First-principles data

Task: estimate the r2SCAN+D4 result for Pt3SiC32S16F48 (P-1).
Answer: volumetric mass density 2.79 g/cm3 and energy above the lowest-energy combination of other phases 219 meV atom⁻¹